Within DFT-PBEsol, Nb5Cr4Al (P4/mmm) is found to have a lowest optical phonon frequency at Γ (imaginary shown as negative) of 42.34 cm^-1. Within DFT-PBEsol, ordered Rb0.5K0.5Au (Amm2) is found to have a lowest optical phonon frequency at Γ (imaginary shown as negative) of 48.90 cm^-1.